With spin-polarized r²SCAN+rVV10 on geometries relaxed without spin, we obtain for a shorted capacitor of polar (Pca21) ZrO2 (001) between Ti-ended TiN(111) electrodes (8 cation planes thick, rock-salt TiN strained to fit the film, abrupt single-domain model, polarization counted from cubic fluorite, with 1/2 H added for each outermost cation at its top interface, polarized toward the top interface) (remark: not checked against measurements; includes any change in the interface's reconstruction) a ΔE relative to the stoichiometric interface, H2 reference at 0 K, uncorrected of -0.94 eV per H added.